When NaLaSeTe (space group No. 166) is calculated with r²SCAN, the calculated direct band gap is 2.780 eV.
When Ga2Al3As3Sb2 (space group Imm2) (+3% biaxial strain in the (001) plane) is calculated with PBEsol, the calculated direct band gap is 0.469 eV.
When LiYS2 (space group I41/amd) (-1.6% biaxial strain in the (001) plane) is calculated with Hartree-Fock, the calculated direct band gap is 9.299 eV.
When KIrSe2 (space group R-3m) is calculated with HSE06, the calculated direct band gap is 2.151 eV.
When the scandium aluminum nitride ScAlN₂ (space group No. 166) (uniaxial [112̄0] strain of -2.4%, laterally clamped) is calculated with HSE06, the calculated direct band gap is 3.831 eV.
We ran HSE06 on the beryllium zinc sulfide BeZn₃S₄ (space group No. 115) and found that its calculated direct band gap is 3.886 eV.
We ran HSE06 on the sodium silver gold fluoride Na₃Ag₂AuF₆ (space group No. 12) and found that its calculated direct band gap is 3.587 eV.
When LaSb2O4Cl (space group P4/mmm) (on the lattice of LuSb2O4Cl) is calculated with mBJ, the calculated direct band gap is 2.194 eV.